Computed values

crystal & symmetry & case & theory & remark & result \\
\hline
Na$_2$TiO$_3$ & - & (001) film, approx. thickness 8 Å, Ag instead of the outermost Na & GGA-PBEsol & - & mean distance to the nearest neighbour 1.917 Å; height between the outermost atoms 6.824 Å; distance from a replaced site to the nearest atom of the rest of the film 2.104 Å \\
Sr$_4$SbP$_2$ & I$\bar{4}$2d & indium replacing antimony, 1-in-4 replacement & r2SCAN+rVV10 & - & substitution energy 1.04 eV \\
TiSiC2 & P-4m2 & - & GGA-PBEsol & - & shear modulus (Hill average) 72.15 GPa; Young's modulus (Hill average) 192.4 GPa; elastic constant C11 365.8 GPa; elastic constant C12 59.39 GPa; elastic constant C13 143.1 GPa \\
Ti$_3$CuZn$_2$ & P4/mmm & - & r2SCAN+D3(BJ) & - & density of states within about 0.2 eV of the Fermi level 1.085 states/eV per atom \\
ordered HfSe$_{1.4}$Te$_{0.6}$ & Cm & neutral interstitial tellurium, calculated in a cell of 30 atoms & r2SCAN+D3(BJ) & - & largest shift of a host atom 1.406 Å \\
CoPtCu12 & R-3 & - & MACE-MPA-0 (machine-learned potential) & not the ground state & shear modulus (Hill average) 50.63 GPa; Young's modulus (Hill average) 135.7 GPa; elastic constant C11 229.3 GPa; elastic constant C12 106.2 GPa; elastic constant C13 87.65 GPa; elastic constant C33 249.4 GPa \\
ZrSe$_2$ & P6$_3$mc & sheet, thickness of 3 layers & LDA & - & electron effective mass 0.36 m_e \\
Y4ScSb5 & I4/m & (100) surface, 4.8 Å film & r²SCAN & - & surface energy 0.85 J/m2 \\
Na$_2$CdSnCl$_6$ & R3 & sulfur replacing chlorine (site 1 of 2), 1-in-24 replacement & LDA & doubtful: it includes the strain energy of another functional's geometry & substitution energy 2.47 eV \\
Ta$_3$Si$_5$Ge & C2 & - & r²SCAN & - & volume 14.7 Å³/atom \\
paraelectric α-K$_2$ZnBr$_4$ & - & copper replacing zinc, 25% Cu substitution & LDA & - & net spin moment of the cell 1 μB; largest spin moment on one atom 0.409 μB \\
RhTeCl & C2/m & sheet, thickness of 3 layers & LDA & - & electron affinity 4.71 eV \\
ZrSnS4 & Pmn21 & sheet, 1 layer & rev-vdW-DF2 & - & computed smallest direct gap 0.821 eV \\
TaSn(0 0 1) surface & P2$_1$3 & 5.4 Å thick film & r²SCAN & - & mean distance to the nearest neighbour 2.702 Å; distance between the film's outermost nuclei 4.069 Å; shortest distance between two atoms 2.609 Å \\
MgCd2S2Te & P3m1 & (11-20) surface, 8.5 Å film & GGA-PBEsol & - & ionization potential 5.59 eV \\
vacancy-ordered double perovskite rubidium hexachloroplatinate(IV) & - & potassium on the rubidium site, sublattice concentration 1/8 & GGA-PBEsol & - & substitution energy 0.13 eV \\
Ta$_2$Ni$_3$Zn(10$\bar{1}$0) surface & P6$_3$/mmc & 12.6 Å thick film & GGA-PBEsol & - & surface energy 2.87 J/m2 \\
HfTi3Mn2 & P4/mmm & - & PET-OMat-S (machine-learned potential) & - & volume 15.4 Å³/atom \\
chalcopyrite CuAlSe$_2$ & I$\bar{4}$2d & iron replacing copper, 1-in-8 replacement & vdW-DF-cx & - & net spin moment of the cell 3.032 μB; largest spin moment on one atom 2.823 μB \\
BaSrNiPtPb$_6$ & Amm2 & - & r²SCAN & - & formation energy -0.43 eV/atom \\
NbMoSi & P$\bar{6}$2m & manganese replacing molybdenum, 16.7% Mn substitution & rMGGAC & - & density of states within about 0.4 eV of the Fermi level 0.379 states/eV per atom \\
Sc$_5$AuAl$_4$ & P4/mmm & - & BEEF-vdW & doubtful & density of states within about 0.2 eV of the Fermi level 0.705 states/eV per atom \\
ZrRhAs & P-62m & - & r²SCAN & - & elastic constant C33 267.8 GPa; elastic constant C44 91.19 GPa; Poisson's ratio (Hill average) 0.347; longitudinal speed of sound in a polycrystal 5.429 km/s; transverse speed of sound in a polycrystal 2.628 km/s; elastic Debye temperature 344.8 K \\
Ta$_4$CoP(1 0 1) surface & P4/mcc & 3.8 Å thick film & r2SCAN+rVV10 & - & density of states within about 0.2 eV of the Fermi level 0.921 states/eV per atom \\